Calculated properties

Crystal & Space group & Case & Method & Remark & Result \\
\hline
non-crystalline InGaZnO$_4$ with 6.9 surface OH groups per square nanometer & - & reaction HfCl4 → HfCl3* + Cl* at a full inhibitor layer of butanethiol (bound by BuSH + OH* → C4H9S* + H2O; 5.2 per nm²), in-plane cell area 1.16 nm², pressure of the gas 10 Pa & transition-state theory on optB88-vdW//r2SCAN+rVV10 & not checked against measurements; a surface atom is drawn up, over an unknown barrier; from a constrained structure, not a true saddle; in the adsorbed product the ligand only bridges to the surface; one patch of a glass that a learned potential made; the product can fall back, so it assumes a further step that takes 1 s; the slab has a lower form; the top may be a constrained point on the way into the layer; with estimated vibrations & log10(net TOF / s⁻¹) at 150 °C, without competing reactions -12.9; log10(net TOF / s⁻¹) at 250 °C, without competing reactions -13.1; log10(net TOF / s⁻¹) at 350 °C, without competing reactions -13.2 \\
gaseous GeMe3(NHtBu) & - & name: (tert-butylamino)trimethylgermane & binary-encounter-Bethe (BEB) theory on Hartree-Fock orbitals with an ωB97M-V threshold & not checked against measurements & ionization rate constant K$_{iz}$ for Maxwellian electrons at T$_e$ = 2 eV 6e-16 m³/s; ionization rate constant K$_{iz}$ for Maxwellian electrons at T$_e$ = 3 eV 4.6e-15 m³/s; ionization rate constant K$_{iz}$ for Maxwellian electrons at T$_e$ = 5 eV 3e-14 m³/s; ionization rate constant K$_{iz}$ for Maxwellian electrons at T$_e$ = 10 eV 1.7e-13 m³/s \\
WO2F2 & Cmcm & - & RPBE//rev-vdW-DF2 & not checked against measurements; has imaginary modes & E$_{form}$ (from solid W and O₂ gas and F₂ gas) -2.3 eV per atom \\
gas-phase ligand exchange Ru(C2H5)Cp(CO)2 + Al(CH3)3 → Ru(CH3)Cp(CO)2 + Al(C2H5)(CH3)2 & - & - & ωB97X-D3(BJ) & - & entropy of the singlet transition state for step 2 of 2 relative to the separated reactants at 298 K and 1 bar -209.1 J/(mol K); ZPE correction to the TS enthalpy relative to the isolated reactants (singlet surface, step 2 of 2) 9.1 kJ/mol \\
TeZn & F$\bar{4}$3m, #216 & interstitial He atom at a coherent twin interface on the (111) plane, twinned by rotation, not reflection, net charge 0 & HSE06 on r2SCAN geometries & not checked against measurements & segregation energy for the most stable site in the planar fault, with negative values meaning binding -0.099 eV \\
an isolated pair of neutral K and Nb atoms & - & lowest electronic state found, head-on collision, by centre-of-mass energy & scalar-relativistic ωB97M-V & not checked against measurements & minimum internuclear distance at a collision energy of 1000 eV 0.561 angstrom; minimum internuclear distance at a collision energy of 3000 eV 0.384 angstrom \\
a-Si$_3$N$_4$ surface at coverages of 4.3 nm⁻² for F and 4.3 nm⁻² for NH & - & tricarbonyl(trimethylenemethane)ruthenium adsorbed, in-plane cell area 1.16 nm² & transition-state theory on rev-vdW-DF2//r2SCAN+rVV10 & not checked against measurements; one patch of a glass that a learned potential made; the slab has a lower form & Arrhenius activation energy for molecular desorption (250 °C) 0.48 eV; log10(k$_{des}$/s⁻¹) for molecular desorption at 150 °C 11.4; log10(k$_{des}$/s⁻¹) for molecular desorption at 250 °C 12.5 \\
fourth transition state in the aqueous cleavage of the Si-O bond of SiF3-OSi(NH2)3 (a cluster model of silicon oxynitride) by HF & - & 3 further explicit waters, etchant at 1 mol/L, associative path; at this point: H transfer & B3LYP-D4/C-PCM & - & Si(central)–O(leaving) bond length 1.890 angstrom; imaginary frequency magnitude 406 cm-1 \\
gas-phase ion-pair process e⁻ + SiH$_2$(OH)$_2$ → SiH$_2$(OH)⁺ + OH⁻ + e⁻ & - & - & PBE0-D3(BJ)//ωB97X-D3(BJ) & not checked against measurements & thermochemical threshold at 0 K 11.19 eV \\
Zr(NMe2)4 adsorbed on Si0.5Ge0.5(100), with OH on each dimer's Si and H on its Ge, on alternate sides of the row & - & non-dissociative adsorption, θ = 0.82 nm⁻² & r2SCAN+rVV10 & not checked against measurements; one random arrangement of the alloy; at best metastable, as a reacted form is lower in r2SCAN+rVV10 & adsorption energy, negative when adsorption is favourable -1.25 eV \\
EtOH adsorbed on hydroxylated anatase TiO2(001), with 4.7 terminal OH per nm² & - & non-dissociative adsorption, θ = 0.78 nm⁻² & RPA@PBEsol//r2SCAN+rVV10 & not checked against measurements; the real surface's reconstruction is left out & adsorption energy, negative when adsorption is favourable -0.74 eV \\
Si(110) surface with each outermost Si atom capped by one H atom & - & C atom (in C2H5; bonded to 3 H and C) of reacted C2H4 (turned into C2H5 (with H from the slab, on Si)), θ = 0.80 nm⁻² & r2SCAN on r2SCAN+rVV10 geometries & other products may be lower & Q$_{Bader}$ of C (ground state) 0.12 e; q$_{Bader}$(C) with the core hole (hole charge included) -1.10 e; adsorbate's uptake of Bader electrons in response to core ionisation (overstates the charge transfer) 0.20 \\
clean RuAl(110) & - & C atom (bonded to O and Mo; one of 3 alike) of intact adsorbed Mo(CO)6, θ = 1.00 nm⁻² & PBEsol ΔSCF on r2SCAN+rVV10 geometries & its lab check passed, but had no case like this; at best metastable, as a reacted form is lower & C 1s XPS peak position on a Fermi-referenced binding-energy scale calibrated with one measured line 285.95 eV \\
single Al adatom at an A step (with a square microfacet) of Ru(0001) & - & - & transition-state theory on RPBE with PBEsol's prefactor & the same calculation in r2SCAN+rVV10 missed its lab check on barriers & hopping rate per path along the step edge, at its foot, at 25 °C 160 s⁻¹; hopping rate per path along the step edge, at its foot, at 100 °C 22000 s⁻¹; hopping rate per path along the step edge, at its foot, at 250 °C 5.8e+06 s⁻¹; hopping rate per path along the step edge, at its foot, at 400 °C 1.3e+08 s⁻¹ \\
amorphous Ga$_2$O$_3$ & - & Ga atom (bonded to 4 O; 3.51 Å from the defect) at an O vacancy (charge +2; the missing O was bonded to 4 Ga; nearest metals Ga at 1.9 Å, Ga at 2.1 Å, Ga at 2.4 Å, Ga at 2.6 Å and Ga at 3.1 Å) & r2SCAN meta-GGA & not checked against measurements; a learned potential made the glass; without the cell's charged background, about 0.2 eV higher per unit of positive charge; with the core hole its sign may differ & ΔE$_B$(Ga 1s, initial state) with respect to the pristine-film Ga average 0.31 eV; Ga 1s BE shift (initial state only, same atom, defective minus pristine) 0.39 eV \\
an isolated pair of neutral Na and Ru atoms & - & lowest electronic state found, relative to the separate atoms & scalar-relativistic LDA & not checked against measurements & interaction energy at a separation of 0.5 Å 948.8 eV; interaction energy at a separation of 0.6 Å 521.3 eV; interaction energy at a separation of 0.7 Å 308.2 eV; interaction energy at a separation of 0.8 Å 192.0 eV; interaction energy at a separation of 0.9 Å 123.3 eV; interaction energy at a separation of 1 Å 79.42 eV \\